DFT results

## Rh(cod)Cp adsorbed on Rh(211) precovered with 7.9 NH per nm², 1.78 nm² cell, cod: 1,5-cyclooctadiene
RPBE//rev-vdW-DF2 results
remark: the same calculation in rev-vdW-DF2 missed its lab check on clean surfaces; it binds differently on the clean surface
change in adsorption energy relative to the clean surface (positive = weaker binding): 0.32 eV

## SiH₃N(CH₃)₂ adsorbate on the CoSi(100) slab with mixed Co–Si termination and a pre-existing adlayer of 4.3 PF₃ units per nm², 1.17 nm² cell
optB88-vdW//rev-vdW-DF2 results
remark: the same calculation in rev-vdW-DF2 missed its lab check on clean surfaces; an adsorbed state may be short-lived; it may split as it lands
change in adsorption energy relative to the clean surface (positive = weaker binding): 0.66 eV

## (CH₃)₃CNH₂ on Cp-precovered Ru(0001) (1.9 Cp/nm²), 1.59 nm² cell
RPBE//rev-vdW-DF2 results
remark: the same calculation in rev-vdW-DF2 missed its lab check on clean surfaces; the clean surface's cell may differ in width
change in adsorption energy relative to the clean surface (positive = weaker binding): 0.50 eV

## Mo(acac)3 on the Zn-covered Mo(110) surface (Zn coverage 14.3 nm⁻²), 1.75 nm² cell, acac: acetylacetonate
r²SCAN+rVV10//rev-vdW-DF2 results
remark: the same calculation in rev-vdW-DF2 missed its lab check on clean surfaces; it binds differently on the clean surface
change in adsorption energy relative to the clean surface (positive = weaker binding): 6.50 eV

## IrCp(CO)2 adsorbed on Ir(211) precovered with 5.5 H per nm², 1.82 nm² cell
rev-vdW-DF2 results
remark: this method missed its lab check on clean surfaces; an adsorbate's ring lies on the surface, and has nearly left its metal; a pose with a barely broken bond is lower; an adsorbed state may be short-lived; it may split as it lands
change in adsorption energy relative to the clean surface (positive = weaker binding): 1.26 eV